Q: What does r²SCAN+rVV10 with HSE06 band edges give for a H_i center in tin(II) monofluorophosphate (P2_1/c, No. 14)?
A: The E(+1/-1) - E_VBM is 2.00 eV and the E_CBM - E(+1/-1) is 2.45 eV.